| formula | symmetry | theory | result |
|---|---|---|---|
| Sc2SnTe5 | Cm, monoclinic | PET-MAD, harmonic, on a structure that the potential relaxed and DFT didn't | wavenumber of the lowest-lying q = 0 optical phonon computed with an ML potential (negative for an unstable mode) 10 cm^-1; ω_max(Γ) (MLIP, no LO-TO splitting) 267 cm^-1; minimum phonon frequency over cell-doubling q-points with a machine-learned interatomic potential (negative values denote imaginary frequencies) 4 cm^-1; wavenumber of the largest imaginary mode from a machine-learned force field (written as negative, 0 if absent) 0 cm^-1; MLIP maximum phonon frequency 267 cm^-1; mean phonon frequency ⟨ω⟩ (MLIP) 112 cm^-1 |
| Al2SnAs2 | P3m1 | PET-MAD, harmonic, on a structure that the potential relaxed and DFT didn't | wavenumber of the lowest-lying q = 0 optical phonon computed with an ML potential (negative for an unstable mode) 6 cm^-1; ω_max(Γ) (MLIP, no LO-TO splitting) 389 cm^-1; minimum phonon frequency over cell-doubling q-points with a machine-learned interatomic potential (negative values denote imaginary frequencies) -16 cm^-1; wavenumber of the largest imaginary mode from a machine-learned force field (written as negative, 0 if absent) -16 cm^-1; MLIP maximum phonon frequency 389 cm^-1 |
| Cu3InO3 | P2/c | PET-MAD, harmonic, on a structure that the potential relaxed and DFT didn't | wavenumber of the lowest-lying q = 0 optical phonon computed with an ML potential (negative for an unstable mode) 10 cm^-1; ω_max(Γ) (MLIP, no LO-TO splitting) 706 cm^-1; minimum phonon frequency over cell-doubling q-points with a machine-learned interatomic potential (negative values denote imaginary frequencies) 5 cm^-1; wavenumber of the largest imaginary mode from a machine-learned force field (written as negative, 0 if absent) 0 cm^-1; MLIP maximum phonon frequency 706 cm^-1; mean phonon frequency ⟨ω⟩ (MLIP) 282 cm^-1 |
| Cu4HfO4 | Pcca, orthorhombic | PET-MAD, harmonic, on a structure that the potential relaxed and DFT didn't | wavenumber of the lowest-lying q = 0 optical phonon computed with an ML potential (negative for an unstable mode) 36 cm^-1; ω_max(Γ) (MLIP, no LO-TO splitting) 748 cm^-1; minimum phonon frequency over cell-doubling q-points with a machine-learned interatomic potential (negative values denote imaginary frequencies) 22 cm^-1; wavenumber of the largest imaginary mode from a machine-learned force field (written as negative, 0 if absent) 0 cm^-1; MLIP maximum phonon frequency 749 cm^-1; mean phonon frequency ⟨ω⟩ (MLIP) 290 cm^-1 |
| In2Al | P4/nmm | PET-MAD, harmonic, on a structure that the potential relaxed and DFT didn't | wavenumber of the lowest-lying q = 0 optical phonon computed with an ML potential (negative for an unstable mode) -4 cm^-1; ω_max(Γ) (MLIP, no LO-TO splitting) 329 cm^-1; minimum phonon frequency over cell-doubling q-points with a machine-learned interatomic potential (negative values denote imaginary frequencies) -5 cm^-1; MLIP maximum phonon frequency 335 cm^-1 |
| MgGa2GeO6 | P2/c | PET-MAD, harmonic, on a structure that the potential relaxed and DFT didn't | wavenumber of the lowest-lying q = 0 optical phonon computed with an ML potential (negative for an unstable mode) 96 cm^-1; ω_max(Γ) (MLIP, no LO-TO splitting) 856 cm^-1; minimum phonon frequency over cell-doubling q-points with a machine-learned interatomic potential (negative values denote imaginary frequencies) 59 cm^-1; wavenumber of the largest imaginary mode from a machine-learned force field (written as negative, 0 if absent) 0 cm^-1; MLIP maximum phonon frequency 881 cm^-1; mean phonon frequency ⟨ω⟩ (MLIP) 403 cm^-1 |
| PdNbO4 | P21/c, monoclinic | PET-OMat, harmonic, on a structure that the potential relaxed and DFT didn't | wavenumber of the lowest-lying q = 0 optical phonon computed with an ML potential (negative for an unstable mode) 25 cm^-1; ω_max(Γ) (MLIP, no LO-TO splitting) 901 cm^-1; minimum phonon frequency over cell-doubling q-points with a machine-learned interatomic potential (negative values denote imaginary frequencies) 13 cm^-1; wavenumber of the largest imaginary mode from a machine-learned force field (written as negative, 0 if absent) 0 cm^-1; MLIP maximum phonon frequency 923 cm^-1; mean phonon frequency ⟨ω⟩ (MLIP) 353 cm^-1 |
| SrHfPtAu2 | P21/m | PET-MAD, harmonic, on a structure that the potential relaxed and DFT didn't | wavenumber of the lowest-lying q = 0 optical phonon computed with an ML potential (negative for an unstable mode) 7 cm^-1; ω_max(Γ) (MLIP, no LO-TO splitting) 161 cm^-1; minimum phonon frequency over cell-doubling q-points with a machine-learned interatomic potential (negative values denote imaginary frequencies) 3 cm^-1; wavenumber of the largest imaginary mode from a machine-learned force field (written as negative, 0 if absent) 0 cm^-1; MLIP maximum phonon frequency 163 cm^-1; mean phonon frequency ⟨ω⟩ (MLIP) 94 cm^-1 |
| Fe11CuAl22 | P4/mmm | a learned potential, harmonic, on a structure that the potential relaxed and DFT didn't | wavenumber of the lowest-lying q = 0 optical phonon computed with an ML potential (negative for an unstable mode) 39 cm^-1; ω_max(Γ) (MLIP, no LO-TO splitting) 461 cm^-1; minimum phonon frequency over cell-doubling q-points with a machine-learned interatomic potential (negative values denote imaginary frequencies) 19 cm^-1; wavenumber of the largest imaginary mode from a machine-learned force field (written as negative, 0 if absent) 0 cm^-1; MLIP maximum phonon frequency 464 cm^-1; mean phonon frequency ⟨ω⟩ (MLIP) 281 cm^-1 |
| Hf2GeN4 | Pmma, orthorhombic | PET-MAD, harmonic, on a structure that the potential relaxed and DFT didn't | wavenumber of the lowest-lying q = 0 optical phonon computed with an ML potential (negative for an unstable mode) 78 cm^-1; ω_max(Γ) (MLIP, no LO-TO splitting) 806 cm^-1; minimum phonon frequency over cell-doubling q-points with a machine-learned interatomic potential (negative values denote imaginary frequencies) 34 cm^-1; wavenumber of the largest imaginary mode from a machine-learned force field (written as negative, 0 if absent) 0 cm^-1; MLIP maximum phonon frequency 826 cm^-1; mean phonon frequency ⟨ω⟩ (MLIP) 395 cm^-1 |
| Ba2GaSe3 | P21/m, monoclinic | PET-MAD, harmonic, on a structure that the potential relaxed and DFT didn't | wavenumber of the lowest-lying q = 0 optical phonon computed with an ML potential (negative for an unstable mode) 8 cm^-1; ω_max(Γ) (MLIP, no LO-TO splitting) 310 cm^-1; minimum phonon frequency over cell-doubling q-points with a machine-learned interatomic potential (negative values denote imaginary frequencies) 4 cm^-1; wavenumber of the largest imaginary mode from a machine-learned force field (written as negative, 0 if absent) 0 cm^-1; MLIP maximum phonon frequency 314 cm^-1; mean phonon frequency ⟨ω⟩ (MLIP) 113 cm^-1 |
| TlRuO4 | P21/c, monoclinic | PET-OMat, harmonic, on a structure that the potential relaxed and DFT didn't | wavenumber of the lowest-lying q = 0 optical phonon computed with an ML potential (negative for an unstable mode) 30 cm^-1; ω_max(Γ) (MLIP, no LO-TO splitting) 689 cm^-1; minimum phonon frequency over cell-doubling q-points with a machine-learned interatomic potential (negative values denote imaginary frequencies) 18 cm^-1; wavenumber of the largest imaginary mode from a machine-learned force field (written as negative, 0 if absent) 0 cm^-1; MLIP maximum phonon frequency 689 cm^-1; mean phonon frequency ⟨ω⟩ (MLIP) 311 cm^-1 |
| Cu2ScAlO4 | P3, trigonal | PET-MAD, harmonic, on a structure that the potential relaxed and DFT didn't | wavenumber of the lowest-lying q = 0 optical phonon computed with an ML potential (negative for an unstable mode) 17 cm^-1; ω_max(Γ) (MLIP, no LO-TO splitting) 833 cm^-1; minimum phonon frequency over cell-doubling q-points with a machine-learned interatomic potential (negative values denote imaginary frequencies) 8 cm^-1; wavenumber of the largest imaginary mode from a machine-learned force field (written as negative, 0 if absent) 0 cm^-1; MLIP maximum phonon frequency 833 cm^-1; mean phonon frequency ⟨ω⟩ (MLIP) 370 cm^-1 |
| LaHfO2(AsO4) | P-1, triclinic | PET-MAD, harmonic, on a structure that the potential relaxed and DFT didn't | wavenumber of the lowest-lying q = 0 optical phonon computed with an ML potential (negative for an unstable mode) 25 cm^-1; ω_max(Γ) (MLIP, no LO-TO splitting) 835 cm^-1; minimum phonon frequency over cell-doubling q-points with a machine-learned interatomic potential (negative values denote imaginary frequencies) 12 cm^-1; wavenumber of the largest imaginary mode from a machine-learned force field (written as negative, 0 if absent) 0 cm^-1; MLIP maximum phonon frequency 871 cm^-1; mean phonon frequency ⟨ω⟩ (MLIP) 366 cm^-1 |
| Ca2OSe | Pmmn, orthorhombic | PET-MAD, harmonic, on a structure that the potential relaxed and DFT didn't | wavenumber of the lowest-lying q = 0 optical phonon computed with an ML potential (negative for an unstable mode) 76 cm^-1; ω_max(Γ) (MLIP, no LO-TO splitting) 418 cm^-1; minimum phonon frequency over cell-doubling q-points with a machine-learned interatomic potential (negative values denote imaginary frequencies) 45 cm^-1; wavenumber of the largest imaginary mode from a machine-learned force field (written as negative, 0 if absent) 0 cm^-1; MLIP maximum phonon frequency 538 cm^-1; mean phonon frequency ⟨ω⟩ (MLIP) 221 cm^-1 |
| Ni2ZrS4 | I41/a, tetragonal | PET-MAD, harmonic, on a structure that the potential relaxed and DFT didn't | wavenumber of the lowest-lying q = 0 optical phonon computed with an ML potential (negative for an unstable mode) 117 cm^-1; ω_max(Γ) (MLIP, no LO-TO splitting) 410 cm^-1; minimum phonon frequency over cell-doubling q-points with a machine-learned interatomic potential (negative values denote imaginary frequencies) 68 cm^-1; wavenumber of the largest imaginary mode from a machine-learned force field (written as negative, 0 if absent) 0 cm^-1; MLIP maximum phonon frequency 410 cm^-1; mean phonon frequency ⟨ω⟩ (MLIP) 249 cm^-1 |